Calculated properties

1. aminated monoclinic HfO2(001), with 3.8 bridging NH2 and 3.8 bridging OH per nm², etch step HBr(g) → Br (on 1 Hf) + H (on 1 O) (HBr splitting its H-Br bond, starting over Hf and O), 1.06 nm² cell: r2SCAN+rVV10 (remark: the surface is metastable, as it has a lower form) zero-point vibrational energy correction to the reaction energy, separated reactants to product 0.16 eV
2. As substituting for Si at the coincidence interface of tetragonal WSi2(110) with Ti-terminated TiN(111), one solute atom per 0.71 nm², matched at 4:9 surface cells, rotated by 0.2°, TiN strained by 1.2% and 0.4%: RPBE (remark: not checked against measurements; an idealized interface, with no sites tried inside the TiN) impurity segregation energy at the most favourable site with respect to a substitutional lattice site in bulk WSi2 (negative = exothermic) -0.60 eV
3. 2H-WSe2 (P63/mmc) with Ta on 4.17% of the W sites (6.7×10²⁰ cm⁻³), bulk layered crystal, periodic array of neutral dopants, at the undoped r2SCAN+rVV10 lattice, no spin-orbit coupling: r2SCAN on r2SCAN+rVV10 geometries (remark: the same calculation in HSE06 missed its lab check; the sampled k-points may miss some valleys) optical effective mass of the valence-band holes 0.901 m_e, bare plasma frequency ω_p 1.01 eV
4. β-ZrF4(100) slab, reaction Zr* + 4 F* + 2 C2H6(g) → Zr vacancy + ZrF2(C2H5)2(g) + 2 HF(g) at a top Zr atom (originally bonded to 6 F), surface area of 1.54 nm² per cell: r2SCAN+rVV10 (remark: this method missed its lab check on which materials etch) ΔE_overall per atom removed 8.42 eV
5. Pd5CdAs (space group P4/mmm), r2SCAN structure: LAK + Boltzmann transport with a constant mean free path (remark: not checked against measurements) transverse orbital magnetoresistance Δρ/ρ at Bλ = 100 T nm (averaged over three axes) 1.4 %, transverse orbital magnetoresistance Δρ/ρ at Bλ = 1000 T nm (averaged over three axes) 39 %, longitudinal orbital MR (three-axis average, field × mean free path = 100 T nm) 0.51 %, longitudinal orbital MR (three-axis average, field × mean free path = 1000 T nm) 11 %
6. gas-phase reaction Al(nBu)Cl2 → AlHCl2 + C4H8, C4H8: 1-butene: CCSD(T)//PBE0-D3(BJ) (remark: the same calculation in ωB97M-V missed its lab check) Δ‡H at 298 K (one step) 140.5 kJ mol⁻¹
7. bare W(110) versus amorphous Si3N4 with 4.3 NH2 and 4.3 NH per nm², initial uptake of HfCl4 after the inhibitor C6H6 (100 Pa; a layer with a one-molecule gap in each cell wherever it stays), precursor at 10 Pa: transition-state theory on r2SCAN+rVV10 (no better than guessing on published processes) (remark: this method missed its lab check on sticking probabilities; first steps on ideal surfaces, not a film's selectivity; one patch of a glass that a learned potential made; the slab has a lower form; this approach missed its lab check on selectivity; uptake on Si3N4 may be too high; uptake on W(110) may be too high) log10 of the ratio of the uptake rate on W(110) to that on Si3N4 at 150 °C 0.0, log10 of the ratio of the uptake rate on W(110) to that on Si3N4 at 250 °C 0.0, log10 of the ratio of the uptake rate on W(110) to that on Si3N4 at 350 °C 0.0
8. gaseous C4HF6 (SMILES FC1(F)[CH]C(F)(F)C1(F)F): ωB97M-V//ωB97X-D3(BJ) (remark: not checked against measurements) EA_adiab 3.14 eV
9. graphite(0001), one impact of a neutral 42 eV Ar atom, incident along the normal, aimed at a point 0.1 Å from the highest C atom, on a line that passes 0.10 Å from C at the top and 1.36 Å from C at the top, slab at 0 K, depths below the host's highest atom, negative above it: r2SCAN molecular dynamics (remark: one trajectory, not a mean) projectile nearest-neighbour distance after 59 fs 1.87 Å, projectile nearest-neighbour distance after 74.6 fs 2.39 Å, projectile nearest-neighbour distance after 84.2 fs 3.06 Å, projectile nearest-neighbour distance after 94.1 fs 3.65 Å
10. Ir_5 on low-temperature (α) cristobalite SiO2(101), 4.9 F·nm⁻², lowest-energy isomer identified, without surface reaction: r2SCAN+rVV10 (remark: this method missed its lab check; an atom lies within the surface; rests on an intact structure that is metastable against reacting with the surface) energy gain per atom on clustering of isolated adatoms (positive if clustering is favorable) 3.04 eV, dissociation energy for loss of one atom as an isolated adatom 4.20 eV
11. a-InGaZnO4 (low density, 5.24 g/cc), In atom (neighbours O at 2.12, 2.15, 2.16 and 2.25 Å; H at 1.86 Å; nearest metal Zn at 2.97 Å; 1.86 Å from the defect) at an O vacancy holding one H (charge +1; as H on metal; the missing O was bonded to 2 In and 1 Zn; nearest metals In at 2.0 Å, In at 2.1 Å, Zn at 2.2 Å, Zn at 3.1 Å and Ga at 3.2 Å): HSE06 ΔSCF on r2SCAN geometries (remark: not checked against measurements; a learned potential made the glass; without the cell's charged background, about 0.2 eV higher per unit of positive charge) In 3d core-level binding energy shift relative to the In average in the defect-free film 0.41 eV
12. diamond cubic elemental silicon, substitutional Tc (Tc_Si), charge +1, spin 1, about Td symmetry, nucleus: Si with 3 Si at 2.36 Å and 1 Tc at 2.42 Å, 2.42 Å from the atom with the most spin, mean of 4 alike: DD-PBE0 on HSE06 geometries (remark: not fully relaxed; the isotropic part lacks core polarization) ²⁹Si a_iso 24.0 MHz, ²⁹Si anisotropic hyperfine parameter b (with A∥ = a + 2b) 1.48 MHz
13. HBr adsorption complex on hydroxylated wz-ZnO(10-10) (3.0 terminal OH/nm², 3.0 bridging OH/nm², 3.0 H2O/nm²), coverage 0.75 per nm², reacted: split into Br (unbound) and H (on O), 1 Br-H bond opened: r2SCAN+rVV10 (remark: not checked against measurements) E_ads for reactive adsorption from the gas phase (negative if exothermic) -1.41 eV
14. amorphous In-Ga oxide (In:Ga = 1:5), H atom (of a hydroxyl; nearest O at 0.976 and 1.84 Å; its O has Ga at 1.98 Å (which has 5 O), In at 2.29 Å (5 O), In at 2.57 Å (4 O)) at interstitial H (charge -1; as a hydroxyl; nearest metals Ga at 2.6 Å, Ga at 2.6 Å, In at 2.8 Å, Ga at 3.1 Å and Ga at 3.1 Å): HSE06 on r2SCAN geometries (remark: such values missed their lab check, which had only other elements; a learned potential made the glass; metals trap two of the electrons, and in HSE06 such forms are almost never as stable as charge +1) ²H C_Q 0.258 MHz, EFG tensor asymmetry 0.04
15. ZB indium monoarsenide, Ti interstitial (Ti_i): r2SCAN+rVV10 d_NN(Ti–As) at q = +3 2.55 Å, d_NN(Ti–As) at q = +2 2.56 Å
16. glassy Ru37Ta37N26, non-spin-polarized, neighbour cutoff = sum of covalent radii + 0.45 Å: r2SCAN meta-GGA (remark: a learned potential made the glass) mean N-Ru distance 2.15 Å, average Ru-Ru interatomic distance between neighbors 2.79 Å, mean N-Ta distance 2.16 Å, mean Ru-Ta distance 2.88 Å, average Ta-Ta interatomic distance between neighbors 3.23 Å
17. 4H-SiC (space group P63mc), F on C's site, 4H polytype, hexagonal (h) C site, charge +3, no free-carrier scattering, averaged over directions: HSE06 (partly with r2SCAN force constants) + T-matrix and Boltzmann transport (remark: the same calculation in r2SCAN missed its lab check on dopants that give free carriers; the defect's scattering is probably a little low; rough, as a distortion around the defect is nearly unstable) lattice thermal conductivity κ_L (300 K, 1e17 defects/cm³) 468 W/(m K), κ_lat(300 K) at a defect concentration of 1×10¹⁸ cm⁻³ 445 W/(m K), κ_lat(300 K) at a defect concentration of 1×10¹⁹ cm⁻³ 359 W/(m K), k_ph (300 K, defect conc. 1e20 cm⁻³) 192 W/(m K)
18. HCl attack on a Si(GeH3)(OH)2-GeH3 cluster representing SiGe with Si–Ge bond rupture in aqueous medium, reactants plus 3 explicit H2O, preformed etchant complex conc. 1 M, direct non-adduct route: PBE0-D3(BJ)/SMD//B3LYP-D4 (remark: this method missed its lab check; the change with temperature is unreliable; ωB97M-V's barriers for Ge and SiGe are far above those from measured etch rates) log10(k_Eyring/s⁻¹) per bond at 80 °C with 1 mol/L pre-associated etchant -2.7
19. pristine Mo(110), O atom (bonded to H and C, and to 2 Mo of the surface) of intact adsorbed hexafluoroacetylacetone (enol), surface coverage 0.89 nm⁻²: r2SCAN ΔSCF on r2SCAN+rVV10 geometries (remark: not checked against measurements) core-level O 1s binding-energy shift (relative to O bonded to H and C in gaseous Hhfac, after adding the adsorbate-free surface's work function) -1.87 eV, initial-state part of the O 1s shift (relative to O bonded to H and C in gaseous Hhfac, after adding the adsorbate-free surface's work function) 0.87 eV, final-state (screening) part of the O 1s shift (relative to O bonded to H and C in gaseous Hhfac, after adding the adsorbate-free surface's work function) -2.74 eV
20. am-In2O3, O atom (of a hydroxyl; neighbours In at 2.23 Å (which has 6 O), In at 2.28 Å (6 O), In at 2.38 Å (6 O), In at 2.58 Å (6 O); H at 0.970 Å; 0.97 Å from the defect) at interstitial H (charge +1; as a hydroxyl; nearest metals In at 2.5 Å, In at 2.5 Å, In at 2.6 Å, In at 2.7 Å and In at 2.8 Å): r2SCAN meta-GGA (remark: not checked against measurements; a learned potential made the glass; without the cell's charged background, about 0.2 eV higher per unit of positive charge; with the core hole its sign may differ) O 1s BE shift (initial state only) vs. mean O BE of the defect-free film 0.84 eV, initial-state O 1s core-level binding energy shift relative to the same atom in the defect-free structure 1.57 eV
21. the gas-phase dissociative ionization e⁻ + iPr-fmd → (CH3)2CHNCHNC(CH3)2⁺ + H + 2 e⁻, parent molecule: the neutral radical of the N,N'-diisopropylformamidinato ligand: B2GP-PLYP-D3(BJ)//ωB97X-D3(BJ) (remark: not checked against measurements) thermodynamic threshold (T = 0 K) 9.43 eV
22. (010) surface of β-Ga2O3, hydroxylated with 5.8 terminal and 5.8 bridging OH groups per nm², following adsorption of 2.9 HCl per nm², surface area of 1.37 nm² per cell: r2SCAN+rVV10 mean atoms-in-molecules (AIM) charge by Bader partitioning for added H with O coordination number 1 0.64 e, mean bonded H-O interatomic distance, added H attached to 1 O 1.001 Å
23. O vacancy near the interface of SiO2 on 4H-SiC, polar (0001)/(000-1) faces, 0.4 Å into the amorphous SiO2 from interface 2, the C face, (000-1), of 4H-SiC against SiO2, total charge +1, reaction: among the atoms of Si-H-C, a step that breaks C-H and forms C-Si and O-H: HSE06 + transition-state theory with a kT/h prefactor (remark: one path at one site in one model; a more direct path may be much lower; the products have a lower arrangement; not checked against measurements) zero-point-corrected log10 of the reverse reaction rate in s⁻¹ at 125 °C 10.0, zero-point-corrected log10 of the reverse reaction rate in s⁻¹ at 400 °C 11.4
24. wurtzite Al0.67Sc0.33N with 6.25% Be on the cation sublattice compensated by V_N on 2.08% of N sites, stress-free, Al29Sc16Be3N47 SQS supercell, one configuration, monodomain: DFT (PBEsol) (remark: not checked against measurements) C11 271 GPa, C12 135 GPa, C13 120 GPa, C33 175 GPa, C44 86 GPa